Calculated properties

With PBE, we obtain for the (110) surface of WMoGeSi3 (P4mm) (4.6 Å film) a N(E) within ~0.2 eV of E_F of 0.721 states/eV per atom.
Calculations on a 2D sheet of C₂As₂Te (P3̄m1) (1 monolayer) with PBE+D3(BJ) yield a N(E) within ~0.2 eV of E_F of 0.249 states/eV per atom.